1. MgZnO2:Ce (space group Pmc2₁) with Ce substituting 6.25% of Zn, [Ce_Zn] = 1.3×10²¹ cm⁻³, ordered alloy, periodic array of neutral dopants, at the undoped r2SCAN lattice, no spin-orbit coupling: TASK on r²SCAN geometries (remark: not checked against measurements) mean energy of the third-lowest majority-spin Ce f level in the conduction band (above the valence band edge) 5.30 eV, bottom of the third-lowest majority-spin Ce f level in the conduction band (above the valence band edge) 4.99 eV, top of the third-lowest majority-spin Ce f level in the conduction band (above the valence band edge) 5.74 eV, filling of the third-lowest majority-spin Ce f level in the conduction band 0.0 %, share on Ce of the third-lowest majority-spin Ce f level in the conduction band 93 %